With binary-encounter-Bethe (BEB) theory on Hartree-Fock orbitals with an ωB97M-V threshold, we obtain for gaseous ZnH(CF3) (name: hydrido(trifluoromethyl)zinc) (remark: this method missed its lab check) a maximum total electron ionization cross section σ_max of 7.28 Å². Calculations on gaseous Si(NMe2)3(OiPr) (name: tris(dimethylamino)(isopropoxy)silane) with binary-encounter-Bethe (BEB) theory on G0W0 levels//ωB97X-D3(BJ) (remark: this method missed its lab check) yield a maximum total electron ionization cross section σ_max of 39.8 Å². Calculations on gaseous Pt(CO)2(NMe3) (name: dicarbonyl(trimethylamine)platinum) with binary-encounter-Bethe (BEB) theory on G0W0 levels//ωB97X-D3(BJ) (remark: not checked against measurements) yield a maximum total electron ionization cross section σ_max of 25.4 Å² and a peak position of the electron-impact ionization cross section of 78 eV. With binary-encounter-Bethe (BEB) theory on G0W0 levels//ωB97X-D3(BJ), we obtain for gaseous MoMe3 (name: trimethylmolybdenum) (remark: not checked against measurements) a maximum total electron ionization cross section σ_max of 17.2 Å² and a peak position of the electron-impact ionization cross section of 67 eV. Calculations on gaseous SiMe2(NC4H8) (name: dimethyl(pyrrolidino)silicon) with binary-encounter-Bethe (BEB) theory on G0W0 levels//ωB97X-D3(BJ) (remark: this method missed its lab check) yield a maximum total electron ionization cross section σ_max of 23.9 Å². With binary-encounter-Bethe (BEB) theory on G0W0 levels//ωB97X-D3(BJ), we obtain for gaseous RhF(CO)2 (name: dicarbonylfluororhodium) (remark: not checked against measurements) a maximum total electron ionization cross section σ_max of 12.7 Å² and a peak position of the electron-impact ionization cross section of 94 eV. With binary-encounter-Bethe (BEB) theory on G0W0 levels//ωB97X-D3(BJ), we obtain for gaseous HNCO (name: isocyanic acid) (remark: this method missed its lab check) a maximum total electron ionization cross section σ_max of 5.02 Å². With binary-encounter-Bethe (BEB) theory on G0W0 levels//ωB97X-D3(BJ), we obtain for gaseous Ru(CO)2(PH3) (name: dicarbonyl(phosphine)ruthenium) (remark: not checked against measurements) a maximum total electron ionization cross section σ_max of 18.8 Å² and a peak position of the electron-impact ionization cross section of 74 eV. With binary-encounter-Bethe (BEB) theory on G0W0 levels//ωB97X-D3(BJ), we obtain for gaseous C2H5 (name: ethyl radical) (remark: this method missed its lab check) a maximum total electron ionization cross section σ_max of 6.14 Å². Calculations on gaseous WCl5(NEtMe) (name: pentachloro(ethylmethylamido)tungsten) with binary-encounter-Bethe (BEB) theory on G0W0 levels//ωB97X-D3(BJ) (remark: not checked against measurements) yield a maximum total electron ionization cross section σ_max of 33.7 Å² and a peak position of the electron-impact ionization cross section of 70 eV. Calculations on gaseous AlHEt2 (name: diethylhydridoaluminium) with binary-encounter-Bethe (BEB) theory on Hartree-Fock orbitals with an ωB97M-V threshold (remark: this method missed its lab check) yield a maximum total electron ionization cross section σ_max of 14.9 Å². Calculations on gaseous Ru(C2H4) (name: (ethylene)ruthenium) with binary-encounter-Bethe (BEB) theory on G0W0 levels//ωB97X-D3(BJ) (remark: not checked against measurements) yield a maximum total electron ionization cross section σ_max of 15.1 Å² and a peak position of the electron-impact ionization cross section of 66 eV. With binary-encounter-Bethe (BEB) theory on Hartree-Fock orbitals with an ωB97M-V threshold, we obtain for gaseous Zn(Me-amd) (name: (N,N'-dimethylacetamidinato)zinc) (remark: this method missed its lab check) a maximum total electron ionization cross section σ_max of 17.0 Å². Calculations on gaseous HfCp2F (name: bis(cyclopentadienyl)fluorohafnium) with binary-encounter-Bethe (BEB) theory on G0W0 levels//ωB97X-D3(BJ) (remark: not checked against measurements) yield a maximum total electron ionization cross section σ_max of 30.1 Å² and a peak position of the electron-impact ionization cross section of 72 eV. Calculations on gaseous GaCl(PH3) (name: chloro(phosphine)gallium) with binary-encounter-Bethe (BEB) theory on G0W0 levels//ωB97X-D3(BJ) (remark: this method missed its lab check) yield a maximum total electron ionization cross section σ_max of 12.4 Å². Calculations on gaseous RuEt (name: ethylruthenium) with binary-encounter-Bethe (BEB) theory on G0W0 levels//ωB97X-D3(BJ) (remark: not checked against measurements; a species has a lower, rearranged form) yield a maximum total electron ionization cross section σ_max of 14.9 Å² and a peak position of the electron-impact ionization cross section of 66 eV. Calculations on gaseous ScCp2(SiH3) (name: bis(cyclopentadienyl)(silyl)scandium) with binary-encounter-Bethe (BEB) theory on G0W0 levels//ωB97X-D3(BJ) (remark: not checked against measurements) yield a maximum total electron ionization cross section σ_max of 33.0 Å² and a peak position of the electron-impact ionization cross section of 68 eV. Calculations on gaseous GaEt3 (name: triethylgallium (TEGa)) with binary-encounter-Bethe (BEB) theory on Hartree-Fock orbitals with an ωB97M-V threshold (remark: this method missed its lab check) yield a maximum total electron ionization cross section σ_max of 20.3 Å². Calculations on gaseous Al(OH2) (name: aquaaluminium) with binary-encounter-Bethe (BEB) theory on Hartree-Fock orbitals with an ωB97M-V threshold (remark: this method missed its lab check; a structure keeps a stray imaginary mode) yield a maximum total electron ionization cross section σ_max of 8.56 Å². Calculations on gaseous BMe3(SMe2) (name: (dimethyl sulfide)trimethylboron) with binary-encounter-Bethe (BEB) theory on Hartree-Fock orbitals with an ωB97M-V threshold (remark: this method missed its lab check) yield a maximum total electron ionization cross section σ_max of 20.4 Å². Calculations on gaseous iPr (name: isopropyl radical) with binary-encounter-Bethe (BEB) theory on G0W0 levels//ωB97X-D3(BJ) (remark: this method missed its lab check) yield a maximum total electron ionization cross section σ_max of 9.06 Å². Calculations on gaseous GaMe2(OAc) (name: (acetato)dimethylgallium) with binary-encounter-Bethe (BEB) theory on Hartree-Fock orbitals with an ωB97M-V threshold (remark: this method missed its lab check) yield a maximum total electron ionization cross section σ_max of 15.2 Å². Calculations on gaseous Ir(SiH3)(CO)3 (name: tricarbonyl(silyl)iridium) with binary-encounter-Bethe (BEB) theory on G0W0 levels//ωB97X-D3(BJ) (remark: not checked against measurements) yield a maximum total electron ionization cross section σ_max of 20.0 Å² and a peak position of the electron-impact ionization cross section of 77 eV. Calculations on gaseous PtCl2 (name: platinum dichloride) with binary-encounter-Bethe (BEB) theory on G0W0 levels//ωB97X-D3(BJ) (remark: not checked against measurements) yield a maximum total electron ionization cross section σ_max of 12.8 Å² and a peak position of the electron-impact ionization cross section of 72 eV.